Relaxed structures from a DFT study of interstitial H at the Cd core of the 30° Shockley partial in CdTe (F-43m)

They can include metastable forms and reference structures, such as a clean host or a free molecule. Learned potentials proposed many of the starting structures, and made any amorphous part.

The defect in the perfect supercell (Cd288HTe288, charge -1), relaxed in r2SCAN:
577
Lattice="24.0947 -22.7167 0 24.0947 22.7167 0 0 0 18.5481" pbc="T T T"
Te 26.77 -16.093 -0.001
Cd 29.448 -15.147 -0.001
Te 13.385 -12.313 0
Te 21.415 -12.315 -0.001
Te 29.445 -12.308 0
Cd 16.062 -11.367 -0.001
Cd 24.091 -11.366 -0.001
Cd 32.125 -11.36 -0.001
Te 16.062 -8.525 -0.001
Te 24.091 -8.525 -0.001
Te 32.113 -8.522 0.003
Cd 10.709 -7.575 -0.001
Cd 18.739 -7.578 -0.001
Cd 26.769 -7.576 -0.001
Cd 34.795 -7.576 -0.001
Te 10.715 -4.735 -0.001
Te 18.741 -4.738 -0.001
Te 26.768 -4.736 -0.001
Te 34.778 -4.735 0.008
Cd 5.362 -3.786 -0.002
Cd 13.39 -3.788 -0.001
Cd 21.418 -3.789 -0.001
Cd 37.45 -3.759 0.017
Te 5.363 -0.945 0.001
Te 13.39 -0.949 0
Te 21.419 -0.95 -0.001
Te 29.449 -0.948 -0.001
Te 37.496 -0.927 0
Cd 8.037 0 0
Cd 16.067 0 -0.001
Cd 24.096 -0.001 -0.001
Te 8.038 2.839 0
Te 16.066 2.837 0
Te 24.095 2.837 0.001
Te 32.126 2.837 -0.001
Cd 10.714 3.788 -0.001
Cd 18.743 3.788 0
Cd 26.772 3.788 0.001
Te 10.714 6.626 -0.001
Te 18.743 6.623 0
Te 26.769 6.626 0.004
Te 34.802 6.623 -0.001
Cd 13.393 7.579 -0.002
Cd 21.425 7.561 0.014
Cd 29.446 7.573 0.001
Te 21.426 10.392 0.023
Te 29.447 10.413 0.004
Cd 16.07 11.389 -0.002
Cd 24.092 11.365 0.008
Cd 32.123 11.357 0.001
Te 24.117 14.202 0.023
Te 32.128 14.197 0.001
Cd 26.786 15.146 0.015
Cd 18.784 15.154 0.017
Cd 21.467 18.956 0.004
Te 42.913 -4.729 0.104
Cd 22.748 -18.942 2.316
Te 22.754 -16.098 2.317
Te 30.791 -16.091 2.317
Cd 17.4 -15.158 2.314
Cd 25.43 -15.152 2.318
Te 17.4 -12.315 2.317
Te 25.43 -12.31 2.318
Te 33.469 -12.303 2.316
Cd 20.076 -11.367 2.317
Cd 28.108 -11.363 2.318
Te 12.047 -8.522 2.319
Te 20.076 -8.526 2.317
Te 28.103 -8.523 2.319
Te 36.148 -8.513 2.315
Cd 14.724 -7.577 2.317
Cd 22.753 -7.577 2.316
Cd 30.782 -7.575 2.32
Cd 38.839 -7.577 2.29
Te 6.702 -4.733 2.318
Te 14.729 -4.737 2.317
Te 22.754 -4.737 2.317
Te 30.772 -4.735 2.321
Te 38.819 -4.732 2.309
Cd 9.377 -3.787 2.318
Cd 17.404 -3.788 2.317
Cd 25.431 -3.787 2.317
Cd 33.449 -3.786 2.321
Cd 41.491 -3.76 2.338
Te 1.341 -0.948 2.313
Te 9.377 -0.947 2.319
Te 17.405 -0.949 2.318
Te 25.432 -0.948 2.319
Te 33.466 -0.945 2.317
Te 41.484 -0.927 2.3
Cd 4.014 -0.003 2.317
Cd 12.053 0.001 2.318
Cd 20.081 0 2.318
Cd 28.111 0 2.316
Cd 36.149 0.002 2.308
Cd 44.171 -0.023 2.308
Te 4.019 2.839 2.316
Te 12.052 2.839 2.318
Te 20.081 2.837 2.319
Te 28.109 2.839 2.32
Te 36.14 2.843 2.316
Te 44.171 2.828 2.313
Cd 6.695 3.785 2.317
Cd 14.729 3.79 2.318
Cd 22.76 3.781 2.324
Cd 30.788 3.786 2.316
Cd 38.829 3.758 2.296
Te 14.728 6.627 2.319
Te 22.761 6.617 2.334
Te 30.785 6.626 2.32
Te 38.82 6.607 2.311
Cd 9.374 7.576 2.317
Cd 17.406 7.58 2.317
Cd 25.434 7.575 2.325
Cd 33.463 7.57 2.316
Te 17.405 10.414 2.315
Te 25.434 10.412 2.329
Te 33.463 10.411 2.32
Cd 12.056 11.366 2.312
Cd 20.088 11.355 2.338
Cd 28.109 11.358 2.325
Cd 36.14 11.354 2.316
Te 28.122 14.197 2.333
Cd 22.75 15.137 2.334
Cd 30.795 15.144 2.324
Te 22.785 17.979 2.326
Cd 25.452 18.926 2.324
Te 20.085 14.182 2.373
Te 24.095 -19.882 4.634
Cd 26.77 -18.936 4.635
Te 18.739 -16.097 4.635
Te 26.773 -16.095 4.636
Cd 21.415 -15.153 4.635
Cd 29.45 -15.146 4.636
Te 13.386 -12.31 4.633
Te 21.415 -12.311 4.636
Te 29.451 -12.306 4.636
Cd 16.063 -11.365 4.634
Cd 24.092 -11.364 4.636
Cd 32.13 -11.357 4.635
Te 16.063 -8.524 4.635
Te 24.088 -8.524 4.636
Te 32.128 -8.518 4.635
Cd 10.71 -7.577 4.64
Cd 18.74 -7.577 4.635
Cd 26.765 -7.575 4.635
Cd 34.812 -7.571 4.632
Te 10.718 -4.737 4.635
Te 18.741 -4.737 4.636
Te 26.764 -4.735 4.637
Te 34.799 -4.731 4.632
Te 42.842 -4.737 4.637
Cd 5.365 -3.787 4.638
Cd 13.393 -3.787 4.636
Cd 21.418 -3.788 4.635
Cd 29.441 -3.785 4.638
Cd 37.484 -3.789 4.624
Te 45.512 -0.952 4.634
Te 5.36 -0.946 4.635
Te 13.392 -0.948 4.637
Te 21.42 -0.949 4.636
Te 29.446 -0.945 4.636
Te 37.478 -0.946 4.63
Cd 8.035 0 4.636
Cd 16.068 0.001 4.637
Cd 24.097 0 4.639
Cd 32.127 0.001 4.631
Cd 40.16 0 4.624
Te 8.036 2.84 4.636
Te 16.067 2.839 4.637
Te 24.096 2.839 4.645
Te 32.124 2.841 4.635
Te 40.154 2.843 4.633
Cd 10.713 3.79 4.636
Cd 18.744 3.791 4.637
Cd 26.773 3.788 4.639
Cd 34.803 3.787 4.633
Cd 42.836 3.775 4.63
Te 10.713 6.628 4.636
Te 18.742 6.627 4.638
Te 26.771 6.627 4.645
Te 34.802 6.627 4.635
Cd 13.391 7.581 4.637
Cd 29.448 7.572 4.642
Cd 37.482 7.565 4.625
Te 13.391 10.417 4.635
Te 29.449 10.411 4.645
Cd 16.074 11.366 4.637
Cd 24.094 11.36 4.65
Cd 32.125 11.356 4.639
Te 16.067 14.203 4.627
Te 32.128 14.196 4.645
Cd 26.771 15.141 4.649
Te 26.789 17.981 4.642
Cd 21.424 18.921 4.633
Cd 24.092 22.707 4.633
Cd 21.421 7.572 4.651
Te 21.421 10.406 4.661
Te 24.098 14.197 4.656
Cd 18.752 15.138 4.687
Cd 30.782 -7.572 6.947
Cd 38.833 -7.568 6.948
Te 38.815 -4.728 6.946
Cd 33.465 -3.785 6.949
Cd 41.5 -3.791 6.939
Te 41.489 -0.946 6.948
Cd 36.142 -0.004 6.947
Cd 38.812 3.796 6.944
Cd 22.754 -18.941 6.954
Te 22.755 -16.098 6.954
Te 30.791 -16.091 6.954
Cd 17.402 -15.15 6.952
Cd 25.431 -15.151 6.954
Te 17.401 -12.308 6.954
Te 25.432 -12.309 6.954
Te 33.469 -12.303 6.954
Cd 20.077 -11.363 6.954
Cd 28.11 -11.362 6.953
Te 12.052 -8.526 6.956
Te 20.076 -8.522 6.954
Te 28.104 -8.522 6.952
Te 36.146 -8.513 6.953
Cd 14.727 -7.577 6.955
Cd 22.753 -7.576 6.955
Te 6.71 -4.736 6.952
Te 14.729 -4.737 6.954
Te 22.752 -4.736 6.955
Te 30.783 -4.732 6.952
Cd 9.383 -3.787 6.953
Cd 17.405 -3.788 6.955
Cd 25.428 -3.788 6.955
Te 1.341 -0.95 6.954
Te 9.377 -0.947 6.954
Te 17.406 -0.949 6.955
Te 25.434 -0.949 6.956
Te 33.46 -0.944 6.951
Cd 4.015 -0.005 6.954
Cd 12.052 0.002 6.954
Cd 20.083 0 6.955
Cd 28.112 0.001 6.956
Cd 44.169 -0.012 6.953
Te 4.018 2.837 6.954
Te 12.053 2.841 6.954
Te 20.083 2.838 6.954
Te 28.111 2.84 6.958
Te 36.138 2.84 6.951
Te 44.172 2.834 6.952
Cd 6.694 3.785 6.954
Cd 14.73 3.793 6.955
Cd 22.758 3.795 6.963
Cd 30.789 3.785 6.956
Te 14.729 6.63 6.955
Te 22.754 6.632 6.976
Te 30.789 6.625 6.959
Te 38.815 6.635 6.951
Cd 9.375 7.576 6.955
Cd 17.406 7.586 6.956
Cd 25.431 7.577 6.964
Cd 33.467 7.572 6.956
Te 17.404 10.419 6.96
Te 25.431 10.414 6.971
Te 33.466 10.411 6.958
Cd 36.145 11.349 6.956
Cd 12.055 11.366 6.954
Cd 20.086 11.372 6.978
Cd 28.107 11.359 6.963
Te 20.071 14.205 7.022
Te 28.102 14.197 6.974
Cd 22.75 15.136 6.977
Cd 30.778 15.14 6.962
Te 22.762 17.979 6.954
Cd 25.431 18.925 6.953
Te 42.845 -4.752 9.228
Te 24.095 -19.882 9.273
Cd 26.77 -18.936 9.273
Te 18.74 -16.091 9.271
Te 26.772 -16.095 9.272
Cd 21.417 -15.149 9.271
Cd 29.449 -15.147 9.272
Te 13.387 -12.313 9.277
Te 21.416 -12.307 9.272
Te 29.448 -12.307 9.272
Cd 16.063 -11.366 9.275
Cd 24.094 -11.362 9.272
Cd 32.127 -11.359 9.272
Te 16.064 -8.524 9.274
Te 24.092 -8.522 9.272
Te 32.113 -8.52 9.267
Cd 10.712 -7.576 9.273
Cd 18.74 -7.577 9.274
Cd 26.77 -7.575 9.272
Cd 34.79 -7.57 9.263
Te 10.717 -4.736 9.274
Te 18.741 -4.737 9.274
Te 26.766 -4.736 9.271
Te 34.799 -4.729 9.266
Cd 5.371 -3.788 9.268
Cd 13.392 -3.788 9.273
Cd 21.417 -3.788 9.274
Cd 29.443 -3.786 9.268
Cd 37.484 -3.787 9.272
Te 5.362 -0.947 9.271
Te 13.392 -0.949 9.272
Te 21.419 -0.949 9.274
Te 29.449 -0.946 9.273
Te 37.477 -0.942 9.264
Te 45.512 -0.949 9.271
Cd 8.036 0 9.272
Cd 16.068 0.001 9.273
Cd 24.097 -0.002 9.275
Cd 32.13 -0.001 9.274
Cd 40.15 0.026 9.257
Te 8.037 2.84 9.272
Te 16.068 2.839 9.272
Te 24.098 2.836 9.276
Te 32.127 2.84 9.274
Te 40.152 2.863 9.262
Cd 10.714 3.789 9.273
Cd 18.746 3.789 9.273
Cd 26.774 3.788 9.278
Cd 34.806 3.786 9.272
Cd 42.838 3.781 9.273
Te 10.713 6.628 9.273
Te 18.745 6.624 9.271
Te 26.773 6.626 9.28
Te 34.804 6.626 9.275
Cd 13.392 7.58 9.276
Cd 21.413 7.602 9.293
Cd 29.45 7.572 9.277
Cd 37.485 7.561 9.282
Te 13.388 10.416 9.274
Te 21.403 10.436 9.312
Te 29.45 10.41 9.28
Cd 16.067 11.373 9.286
Cd 24.081 11.371 9.285
Cd 32.126 11.356 9.277
Te 16.084 14.207 9.256
Te 24.063 14.206 9.316
Te 32.131 14.196 9.275
Cd 26.741 15.139 9.292
Te 26.797 17.98 9.258
Cd 21.416 18.924 9.28
Cd 24.092 22.707 9.276
Cd 18.799 15.11 9.419
Cd 38.799 -7.566 11.541
Cd 41.493 -3.716 11.487
Cd 22.75 -18.934 11.589
Te 22.756 -16.091 11.59
Te 30.789 -16.092 11.591
Cd 17.401 -15.157 11.595
Cd 25.432 -15.148 11.59
Te 17.401 -12.314 11.593
Te 25.431 -12.307 11.591
Te 33.463 -12.305 11.591
Cd 20.077 -11.367 11.593
Cd 28.109 -11.361 11.59
Te 12.049 -8.523 11.593
Te 20.078 -8.525 11.592
Te 28.105 -8.522 11.591
Te 36.117 -8.515 11.58
Cd 14.725 -7.577 11.593
Cd 22.754 -7.577 11.592
Cd 30.785 -7.575 11.591
Te 6.703 -4.733 11.592
Te 14.729 -4.737 11.592
Te 22.755 -4.737 11.592
Te 30.773 -4.735 11.586
Te 38.827 -4.723 11.58
Cd 9.377 -3.788 11.591
Cd 17.404 -3.788 11.592
Cd 25.433 -3.789 11.592
Cd 33.451 -3.788 11.58
Te 1.346 -0.948 11.592
Te 9.377 -0.948 11.59
Te 17.405 -0.949 11.592
Te 25.434 -0.95 11.593
Te 33.468 -0.947 11.589
Te 41.476 -0.887 11.579
Cd 4.017 -0.002 11.59
Cd 12.053 0 11.59
Cd 20.081 0.001 11.593
Cd 28.112 -0.002 11.593
Cd 36.152 0.003 11.59
Cd 44.171 -0.012 11.594
Te 4.02 2.839 11.591
Te 12.053 2.838 11.59
Te 20.081 2.838 11.593
Te 28.111 2.838 11.595
Te 36.142 2.844 11.59
Te 44.172 2.84 11.591
Cd 6.696 3.785 11.59
Cd 14.73 3.79 11.591
Cd 22.758 3.787 11.593
Cd 30.79 3.784 11.594
Cd 38.832 3.757 11.612
Te 14.731 6.625 11.592
Te 22.759 6.622 11.595
Te 30.787 6.624 11.597
Te 38.822 6.607 11.598
Cd 9.372 7.574 11.591
Cd 17.412 7.581 11.589
Cd 25.433 7.581 11.597
Cd 33.465 7.569 11.595
Te 17.427 10.409 11.582
Te 25.429 10.416 11.601
Te 33.465 10.409 11.595
Cd 12.05 11.365 11.593
Cd 28.103 11.357 11.597
Cd 36.142 11.353 11.594
Cd 20.076 11.505 11.607
Te 28.117 14.196 11.593
Cd 22.614 15.11 11.614
Cd 30.789 15.144 11.591
Te 22.807 17.964 11.557
Cd 25.462 18.924 11.575
Te 19.94 14.293 11.851
Te 42.953 -4.574 13.716
Cd 24.111 -22.692 13.911
Te 24.106 -19.856 13.908
Cd 26.782 -18.923 13.91
Te 18.738 -16.105 13.911
Te 26.775 -16.085 13.91
Cd 21.413 -15.157 13.912
Cd 29.452 -15.143 13.91
Te 13.386 -12.312 13.912
Te 21.415 -12.314 13.911
Te 29.447 -12.305 13.91
Cd 16.063 -11.366 13.911
Cd 24.091 -11.366 13.911
Cd 32.126 -11.358 13.911
Te 16.063 -8.525 13.911
Te 24.091 -8.525 13.91
Te 32.12 -8.52 13.908
Cd 10.709 -7.576 13.912
Cd 18.74 -7.578 13.911
Cd 26.769 -7.577 13.91
Cd 34.807 -7.578 13.919
Te 10.715 -4.736 13.91
Te 18.741 -4.737 13.91
Te 26.768 -4.737 13.91
Te 34.781 -4.737 13.893
Cd 5.36 -3.788 13.911
Cd 13.39 -3.788 13.91
Cd 21.418 -3.789 13.91
Cd 29.448 -3.789 13.911
Cd 37.453 -3.759 13.872
Te 5.361 -0.947 13.908
Te 13.39 -0.949 13.91
Te 21.419 -0.95 13.911
Te 29.45 -0.949 13.91
Te 37.497 -0.926 13.9
Te 45.534 -0.889 13.92
Cd 8.035 -0.004 13.909
Cd 16.067 0 13.91
Cd 24.097 -0.001 13.911
Cd 32.132 -0.005 13.908
Te 8.033 2.835 13.909
Te 16.066 2.838 13.91
Te 24.096 2.837 13.912
Te 32.127 2.837 13.912
Te 40.165 2.791 13.922
Cd 10.71 3.779 13.909
Cd 18.743 3.791 13.912
Cd 26.772 3.788 13.913
Cd 34.808 3.78 13.914
Cd 42.829 3.765 13.919
Te 10.702 6.615 13.909
Te 18.742 6.625 13.912
Te 26.77 6.626 13.916
Te 34.803 6.622 13.913
Cd 13.38 7.56 13.909
Cd 21.419 7.58 13.909
Cd 29.447 7.573 13.915
Cd 37.483 7.562 13.912
Te 13.37 10.39 13.91
Te 21.416 10.408 13.892
Te 29.448 10.412 13.916
Cd 16.059 11.317 13.89
Cd 24.082 11.37 13.923
Cd 32.123 11.357 13.912
Te 15.953 14.135 13.857
Te 24.101 14.204 13.891
Te 32.128 14.197 13.912
Cd 26.769 15.145 13.906
Te 26.785 17.985 13.909
Cd 21.52 18.998 13.857
Cd 40.23 -0.071 14.021
Cd 18.395 15.432 14.517
H 17.485 16.205 16.065
Cd 22.73 -18.962 16.228
Te 22.747 -16.112 16.229
Te 30.786 -16.096 16.229
Cd 17.401 -15.158 16.229
Cd 25.421 -15.158 16.229
Te 17.4 -12.314 16.229
Te 25.428 -12.315 16.229
Te 33.456 -12.314 16.229
Cd 20.077 -11.367 16.229
Cd 28.105 -11.365 16.229
Te 12.049 -8.524 16.23
Te 20.077 -8.526 16.229
Te 28.104 -8.525 16.229
Te 36.118 -8.535 16.239
Cd 14.725 -7.577 16.229
Cd 22.754 -7.578 16.229
Cd 30.784 -7.577 16.228
Cd 38.813 -7.558 16.195
Te 6.703 -4.734 16.229
Te 14.728 -4.737 16.229
Te 22.755 -4.738 16.229
Te 30.783 -4.737 16.227
Te 38.683 -4.725 16.219
Cd 41.519 -4.565 16.188
Cd 9.376 -3.787 16.229
Cd 17.404 -3.789 16.229
Cd 25.432 -3.789 16.228
Cd 33.468 -3.792 16.224
Te 41.495 -1.249 16.229
Te 33.465 -0.951 16.227
Te 1.349 -0.944 16.227
Te 9.376 -0.948 16.229
Te 17.404 -0.95 16.229
Te 25.434 -0.95 16.229
Cd 44.041 -0.074 16.222
Cd 4.021 -0.004 16.229
Cd 12.052 0 16.229
Cd 20.081 0 16.229
Cd 28.113 -0.001 16.228
Cd 36.153 -0.019 16.224
Te 4.02 2.838 16.229
Te 12.052 2.838 16.229
Te 20.081 2.837 16.23
Te 28.11 2.838 16.231
Te 36.145 2.831 16.227
Te 44.158 2.789 16.227
Cd 6.695 3.782 16.229
Cd 14.729 3.788 16.23
Cd 22.758 3.789 16.23
Cd 30.789 3.784 16.229
Cd 38.832 3.767 16.225
Te 14.728 6.624 16.229
Te 22.754 6.624 16.232
Te 30.786 6.624 16.232
Te 38.819 6.613 16.229
Cd 9.369 7.567 16.23
Cd 17.405 7.585 16.23
Cd 25.429 7.577 16.234
Cd 33.464 7.57 16.23
Te 17.404 10.416 16.229
Te 25.431 10.414 16.237
Te 33.463 10.41 16.231
Cd 20.102 11.32 16.231
Cd 12.041 11.355 16.229
Cd 28.105 11.363 16.233
Cd 36.141 11.352 16.23
Te 28.111 14.201 16.231
Cd 22.809 15.149 16.229
Cd 30.785 15.143 16.23
Te 22.766 17.992 16.214
Cd 25.434 18.928 16.227
Te 20.178 14.138 16.313
Cd 40.226 -0.06 18.426
Te 24.096 -19.875 18.546
Cd 26.771 -18.933 18.545
Te 18.738 -16.106 18.546
Cd 21.413 -15.157 18.545
Cd 29.447 -3.789 18.544
Te 45.512 -0.928 18.527
Cd -0.004 0 18.54
Cd 32.131 -0.004 18.544
Te 40.163 2.797 18.533
Cd 34.807 3.78 18.54
Cd 42.83 3.765 18.534
Cd 37.482 7.562 18.545
Te 13.393 10.414 18.544
Te 16.081 14.215 18.525
Te 26.785 17.986 18.546
